Simulation summary

Ti2Si3C5 [P3m1], Ti-site Nb (site 1 of 2), doped with 25% niobium; PBE; unit-cell edge length a 3.187 Å; c-axis lattice parameter 13.26 Å; average distance from the dopant site to its 4 nearest neighbors 2.062 Å; relative variation of the volume per atom 0.960 %
Hf3Ge2 [P4/mbm], Hf-site Zr (4-fold site), doped with 16.7% zirconium; r²SCAN; unit-cell edge length a 7.131 Å; c-axis lattice parameter 3.694 Å; average distance from the dopant site to its 4 nearest neighbors 2.802 Å; relative variation of the volume per atom 0.708 %
La2AgCuSi2 [P-6m2], In substituting for Ag, 1 in 4; PBEsol; unit-cell edge length a 4.257 Å; c-axis lattice parameter 8.447 Å; average distance from the dopant site to its 3 nearest neighbors 2.532 Å; relative variation of the volume per atom 1.224 %
BaPbS2 [R-3m]; PBEsol; unit-cell edge length a 4.342 Å; c-axis lattice parameter 21.16 Å; ρ_calc 5.892 g/cm³; mean nearest-neighbour (NN) spacing 3.040 Å; shortest interatomic contact 3.015 Å
Ge3Si3N8 [Pm]; PBEsol; unit-cell edge length a 7.855 Å; unit cell dimension b 3.006 Å; c-axis lattice parameter 7.858 Å
Pb3CdS4 [R-3m]; PBE; unit-cell edge length a 4.159 Å; c-axis lattice parameter 40.71 Å; ρ_calc 7.046 g/cm³; mean nearest-neighbour (NN) spacing 2.916 Å; shortest interatomic contact 2.809 Å
Ga2Al2NP3 [Pm]; PBE; unit-cell edge length a 6.434 Å; unit cell dimension b 3.742 Å; c-axis lattice parameter 6.454 Å; ρ_calc 3.400 g/cm³; mean nearest-neighbour (NN) spacing 2.169 Å; β (conventional cell) 109.2 degrees
TiNbO4 [I-4m2]; PBE; unit-cell edge length a 3.925 Å; c-axis lattice parameter 9.784 Å; ρ_calc 4.511 g/cm³; mean nearest-neighbour (NN) spacing 2.006 Å; shortest interatomic contact 2.005 Å